Simulation summary

Q: What does HSE06 give for a Co_Sn center in rutile tin(IV) oxide (P4₂/mnm) (charge -1, spin 2, about D2h symmetry, nucleus: Sn with 6 O at 2.03 to 2.09 Å, 3.68 Å from the atom with the most spin, mean of 4 alike) (remark: the isotropic part lacks core polarization)?
A: The smallest-magnitude principal value of the ¹¹⁹Sn hyperfine tensor is -0.84 MHz, the principal ¹¹⁹Sn hyperfine coupling constant of intermediate magnitude is -1.53 MHz and the tin-119 hyperfine tensor eigenvalue with the largest absolute value is -4.32 MHz.